Within RPBE//rev-vdW-DF2, MoBr4 on Si-precovered (8.9 nm⁻²), Si-terminated Mo3Si(110) (1.35 nm² cell) (remark: the same calculation in rev-vdW-DF2 missed its lab check on clean surfaces; an adsorbed state may be short-lived; it may split as it lands) is found to have an adsorption energy difference from the bare surface (positive if weaker) of 0.94 eV.